Simulation summary

Crystal, Case, Theory, Maximum local spin moment [μB]
D019 Ni3In, "point defect Ag_{Ni}, 16.7% Ag doping", WC, 0.000